crystal  space group  theory  result
orthorhombic Zr₄RhAg  Cmmm  DFT-r2SCAN  mean Bader basin volume (Zr) 17.9 Å³; mean Bader basin volume (Rh) 25.2 Å³; mean Bader basin volume (Ag) 22.1 Å³
orthorhombic HfNiCu  Cmcm  DFT-r2SCAN  interband ε2 (0.5 eV) 51; interband ε2 (0.75 eV) 43; interband ε2 (1 eV) 34; interband ε2 (1.25 eV) 34; interband ε2 (1.5 eV) 26; interband ε2 (2 eV) 16